First-principles data

harmonic transition-state theory on rev-vdW-DF2 predicts that the reaction Cu(hfac)2* → Cu(hfac)* + hfac* on Al-terminated θ-CuAl2(001) precovered with 1.6 CH3CH(CH2)CH3 per nm² (1.83 nm² cell, hfac: hexafluoroacetylacetonate) (remark: this method missed its lab check on clean surfaces' barriers; the layer has a lower arrangement that the search missed; the saddle has no imaginary mode on a rigid slab; the surface itself rearranges; may be too fast, as any rise to the separated fragments isn't counted) has a log10(reaction probability per collision from the gas) at 300 °C, site blocking by the layer ignored of 0.0. ωB97M-V//r²SCAN+rVV10 gives WCl5 adsorbed on hydroxylated bixbyite Y2O3(111) with 3.1 × 10¹⁴ bridging OH per cm² (coverage 0.52 per nm², reacted: split into WCl4 (on O and Y) and Cl (on Y), 1 W-Cl bond opened) (remark: not checked against measurements; other products may be lower) an energy change on reactive adsorption of the gas-phase molecule (negative if exothermic) of -5.15 eV.